[r²SCAN] MoWS4, neutral S-on-W antisite in a sheet, 36-atom cell: EA = 5.07 eV
[GGA-PBEsol] InAs, (110) film, about 9 Å thick: EA = 4.07 eV
[GGA-PBE] CdZnO2 (11-20) surface (R3m), 3.4 Å slab: EA = 4.01 eV
[RPBE] NaAlGe (P4/nmm), (100) surface, 4.2 Å film: EA = 2.95 eV
[GGA-PBE] TiGeO4 (010) surface (Cmmm), 6.5 Å slab: EA = 6.04 eV
[GGA-PBEsol] clinosafflorite (cobalt diarsenide), (010) facet, 11.6 Å slab: EA = 4.87 eV
[LDA] In2GaSe3 (Cm), two-dimensional crystal, 2 ML (remark: doubtful): EA = 4.69 eV
[GGA-PBEsol] beta-TaNO (010) surface (P21/c), 7.5 Å slab: EA = 2.54 eV
[GGA-PBE] nadorite (PbSbO2Cl), (100) facet, 11.4 Å slab: EA = 4.25 eV
[GGA-PBE] stishovite (silica) (P42/mnm), (100) facet, 6.4 Å slab: EA = 4.11 eV [lab value: SiO2 (phase not stated): electron affinity = 0.9 eV]
[PBE+D3(BJ)] Cd2P3I (001) surface (C2/c), 3.7 Å slab: EA = 3.58 eV
[vdW-DF-cx] polar orthorhombic hafnium oxide (100) surface (Pca21), 10.4 Å slab: EA = 2.95 eV [lab value: HfO2 (phase not stated): electron affinity = 2.5 eV]